* Hf3S4 (space group C2/m), (001) surface plane, 5.6 Å slab: PBEsol avg. NN distance r_NN 2.532 Å, film thickness measured between the outermost atomic centers 3.272 Å, minimum interatomic distance 2.506 Å